Within MS2, Al₃Mn₂Y [P6/mmm, No. 191] is found to have an average DOS within approximately ±0.4 eV of the Fermi level of 0.592 states/eV per atom, a degree of spin polarisation around E$_{F}$ of -22.85 % and a maximum atom-resolved spin moment of 2.942 Bohr magnetons.

Within LDA, cubic niobium(IV) sulfide [#205] (pressurized to 8 GPa) is found to have an average DOS within approximately ±0.4 eV of the Fermi level of 0.856 states/eV per atom.